LC-ωPBE-D3(BJ)/SMD//B3LYP-D4 run on Si–O bond cleavage in the silicon oxynitride cluster model Si(NH2)2(OH)-OSiH3 by H3PO4 together with H3O⁺ in aqueous solution, 3 more waters included explicitly, 1 mol dm⁻³ etchant with its components already associated, proceeds associatively (remark: this method missed its lab check) finished: Gibbs energy of the eighth transition state relative to the separated reactants (Si-O breaks, 25 °C) = -42.1 kJ/mol, Gibbs energy of the product complex relative to the separated reactants (25 °C) = -80.8 kJ/mol